- non-crystalline InGaZnO4 formed by cooling at 3 kelvin per picosecond, In atom (bonded to 6 O; to 5 O without the defect; 3.59 Å from the defect) at interstitial H (charge -1; as a hydroxyl; nearest metals Ga at 2.4 Å, Zn at 2.5 Å, Ga at 2.5 Å, Zn at 2.7 Å and Zn at 2.8 Å): r2SCAN (remark: not checked against measurements; a learned potential made the glass; it may ionize in a larger cell; metals trap two of the electrons, and in HSE06 such forms are almost never as stable as charge +1; includes a lasting rearrangement of the glass; without the cell's charged background, about 0.2 eV higher per unit of positive charge; with the core hole its sign may differ) In 1s XPS binding energy shift (initial-state approximation) referenced to the mean of all In sites in the defect-free film 0.12 eV, initial-state ΔBE(In 1s) vs. the same atom without the defect -0.38 eV
- non-crystalline HfO2 with 6.7 surface OH groups per square nanometer, reaction O-H* + Hf(MeCp)2Me2 → O-Hf(MeCp)2Me* + CH4 (Hf(MeCp)2Me2 = dimethylbis(methylcyclopentadienyl)hafnium) at a full inhibitor layer of butanethiol (bound by BuSH + OH* → C4H9S* + H2O; 3.3 per nm²), cell footprint 1.19 nm², gas pressure set to 10 Pa: transition-state theory on HSE06-D3(BJ)//r²SCAN+rVV10 (remark: not checked against measurements; a surface atom is drawn up, over an unknown barrier; an unconfirmed saddle; one patch of a glass that a learned potential made; with estimated vibrations) log10 of the net turnover frequency in s⁻¹ at 150 °C, neglecting competing reactions -19.7, log10 of the net turnover frequency in s⁻¹ at 250 °C, neglecting competing reactions -16.6, log10 of the net turnover frequency in s⁻¹ at 350 °C, neglecting competing reactions -14.4